DFT results

| compound | space group | system | functional | remark | surface energy [J/m2] |
|---|---|---|---|---|---|
| L12 LaPd3 | - | (111) facet, 9.6 Å thick film | DFT-r2SCAN | doubtful: it includes the strain energy of another functional's geometry | 1.20 |
| RuCo2 | P-3m1 | (0001) surface, 18.7 Å film | SevenNet-l3i5 (machine-learned potential) | - | 3.75 |
| AlCo2Cu2 | No. 44 | (110) facet, 4.1 Å thick film | DFT-PBEsol | - | 1.79 |
| CsCl-type ruthenium aluminide | - | (110) facet, 12.6 Å thick film | WC | doubtful: it includes the strain energy of another functional's geometry | 2.54 |
| Cd2SnO4 | Pbam | (010) surface, 5.0 Å film | MACE-MPA-0 (machine-learned potential) | - | 0.82 |
| Ge2Rh2Y | No. 139 | (100) facet, 8.2 Å thick film | r²SCAN+rVV10 | - | 1.99 |
| γ-yttrium disilicate | - | (010) facet, 16.2 Å thick film | DFT-PBE | doubtful: it includes the strain energy of another functional's geometry | 0.95 |
| MnFeGaBi | Pmn21 | (100) surface, 4.1 Å film | DFT-PBEsol | - | 0.99 |
| Cl6Tl2W | No. 225 | (111) facet, 17.4 Å thick film | DFT-PBE | - | 0.04 |
| KBiS2 | R-3m | (10-10) surface, 4.8 Å film | DFT-PBE | - | 0.35 |
| rock-salt barium telluride | - | (110) facet, 4.9 Å thick film | DFT-PBE | doubtful: it includes the strain energy of another functional's geometry | 0.47 |
| GaH3Zr | No. 63 | (001) facet, 5.5 Å thick film | DFT (LDA) | doubtful: it includes the strain energy of another functional's geometry | 0.91 |